Computed values

Formula  Space group  Case  Functional  Remark  ²⁷Al Fermi contact coupling A_iso [MHz]  b(²⁷Al) = (A_∥ − A_iso)/2 [MHz]
alpha-Al2O3  R-3c  Ru on Al's site, charge +2, spin 3/2, about C3 symmetry, nucleus: Al with 6 O at 1.82 to 2.05 Å, 3.6 Å from the atom with the most spin, mean of 3 alike  hybrid DFT (HSE06)  the isotropic part lacks core polarization  1.04  0.65
wurtzite AlN  P63mc  Zn on Al's site next to Zr on Al's site, charge -1, spin 1/2, about Cs symmetry, nucleus: Al with 4 N at 1.87 to 1.88 Å, 2.95 Å from the atom with the most spin, mean of 2 alike  PBEsol on HSE06 geometries  the isotropic part lacks core polarization  16.9  0.72